DFT results

[vdW-DF-C09] ordered HfS1.5Se0.5 (C2/m) (remark: doubtful: it includes the strain energy of another functional's geometry): E_form = -1.72 eV per atom
[AM05] La2Ni2AlSi (P4mm): E_form = -0.60 eV per atom
[r²SCAN+D3(BJ)] As4Te4SeS (P2/m): E_form = -0.05 eV per atom
[RPA@r²SCAN] NbNi2Ag (P4/mmm): E_form = 0.03 eV per atom
[HSE06] NbAu (Cmme) (remark: doubtful: it includes the strain energy of another functional's geometry): E_form = -0.13 eV per atom
[MACE-MPA-0 (machine-learned potential)] Sc3Ir3Rh3AlGa2 (Imm2): E_form = -0.93 eV per atom
[r²SCAN] ordered Cs0.25K0.75Cl (Cmmm): E_form = -2.22 eV per atom
[PBEsol] NiZnGa (P42/mmc): E_form = -0.29 eV per atom
[PBEsol] La4Pt4Bi3Sb (Imm2): E_form = -0.97 eV per atom
[PET-MAD-S 1.6 (machine-learned potential)] Pb2SiGe2C (P3m1): E_form = 0.63 eV per atom
[HSE06] In2Ga2BSb5 (I-4m2): E_form = 0.02 eV per atom
[PBEsol] CoIn2 (I4/mcm): E_form = -0.01 eV per atom
[r²SCAN+D4] ordered InSb0.25P0.75 (Cm): E_form = -0.28 eV per atom
[PET-OMat-S (machine-learned potential)] K2SnBrI3 (Immm): E_form = -1.21 eV per atom
[r²SCAN+SOC] BaAu3 (R-3m): E_form = -0.60 eV per atom
[LDA] AlGa3Se4F4 (P3m1): E_form = -1.57 eV per atom
[PBEsol] TaRh (Pmma): E_form = -0.44 eV per atom
[PBEsol] NiCuIn4 (P4/mmm): E_form = -0.10 eV per atom
[PET-MAD-S 1.6 (machine-learned potential)] AlNb2Mo2W (Cm): E_form = -0.05 eV per atom
[HSE06] Ge5C3 (Cm): E_form = 0.67 eV per atom
[HSE06] Nb3TiC2Sn2 (P3m1) (remark: doubtful: it includes the strain energy of another functional's geometry): E_form = -0.62 eV per atom
[SevenNet-l3i5 (machine-learned potential)] HfSe (P-6m2): E_form = -1.16 eV per atom
[r²SCAN] SrLaAgSe3 (C2/m): E_form = -1.78 eV per atom
[LDA] CePdP (P63/mmc): E_form = -1.18 eV per atom
[BEEF-vdW] Rb6Au4BrCl (I4/mmm): E_form = -0.95 eV per atom
[PBEsol] La2Cr4Si3GeC2 (I4mm): E_form = -0.48 eV per atom
[r²SCAN-L] Pt6SiGe3 (C2/m) (remark: doubtful: it includes the strain energy of another functional's geometry): E_form = -0.40 eV per atom
[PBEsol] V10CuAg (C2/m): E_form = 0.10 eV per atom
[r²SCAN+rVV10] WMo2STe4Se (Cm): E_form = -0.42 eV per atom
[HSE06] MgSn5 (P-62m): E_form = 0.11 eV per atom
[rVV10] Mg2ZrAu4Ge (P4/mmm): E_form = -0.41 eV per atom
[PBEsol] Sr2AgCuO4 (C2/m): E_form = -1.64 eV per atom